triclinic Au2 Mo1 S4 (P1̄, triclinic) by r²SCAN+rVV10 -> heat of formation -0.4 eV per atom
hexagonal Ga1 N2 Ti3 (202̄3) surface (P6₃/mmc, hexagonal) by DFT (r2SCAN) -> E_surf 2.1 J/m^2
trigonal Ca1 Cl6 Gd3 K1 O5 Y2 (P31m, trigonal) by DFT (r2SCAN) -> shear modulus of elasticity 16 GPa, Young's modulus (Y) 41 GPa
PtGa2SiS6 (P-1) by HSE06+D3 -> V/N 20 A^3/atom